Calculated properties

| compound | space group | case | functional | surface formation energy [J m-2] |
|---|---|---|---|---|
| GaI2 | C2 | (100) facet, 16.5 Å film | DFT (PBEsol) | 0.07 |